First-principles data

[DFT (PBEsol)] a single Cu adatom on one layer of pseudomorphic Pd on Ru(0001) (remark: the same calculation in r2SCAN+rVV10 missed its lab check on metal adatoms; the added element's arrangement is assumed): adsorption energy from the free atom (negative if bound) = -3.087 eV
[r²SCAN+rVV10] Cu self-adatom on Cu(100) with 25 at.% Ta in the outermost layer (remark: this method missed its lab check on metal adatoms; the adatom is partly embedded, or the surface buckles under it; the added element's arrangement is assumed): adsorption energy from the free atom (negative if bound) = -4.394 eV
[r²SCAN+rVV10] single Mo adatom on W(110) with Bi in a quarter of its top layer (remark: this method missed its lab check on metal adatoms; the adatom is metastable, as it's lower once it enters or rearranges the surface; the added element's arrangement is assumed): adsorption energy from the free atom (negative if bound) = -4.017 eV
[r²SCAN+rVV10] single Ru adatom on Mo(110) with Al in a quarter of its top layer (remark: this method missed its lab check on metal adatoms; the added element's arrangement is assumed): adsorption energy from the free atom (negative if bound) = -5.911 eV
[RPBE] single Cu adatom on Ta(110) with Ir in a quarter of its top layer (remark: the same calculation in r2SCAN+rVV10 missed its lab check on metal adatoms; the added element's arrangement is assumed): adsorption energy from the free atom (negative if bound) = -3.052 eV